Calculated properties

formula, functional, remark, formation energy w.r.t. Ru(s) + CH4(g) + H2(g) [eV]
Ru(10-15) with adsorbed Ru(CH2CHCHCH2), r²SCAN+rVV10//rev-vdW-DF2, the same calculation in rev-vdW-DF2 missed its lab check, 2.33